With r2SCAN+rVV10//rev-vdW-DF2, we obtain for cyclo[CH(O)CHCHCHCH]_ad → CHCHCHCHCHO_ad on the (0001) surface of Ru (remark: the same calculation in rev-vdW-DF2 missed its lab check) an E_TS − E_IS, with the adsorbed reactant as initial state of 0.62 eV. Calculations on the reaction Rh(acac)(CO)2* → Rh(CH3C(O)CHC(CH2)O)(CO)2* + H* on Rh(211) (acac: acetylacetonate) with optB88-vdW//rev-vdW-DF2 (remark: the same calculation in rev-vdW-DF2 missed its lab check) yield an E_TS − E_IS, with the adsorbed reactant as initial state of 0.67 eV and a transition-state energy relative to the gas-phase reactant of -3.40 eV.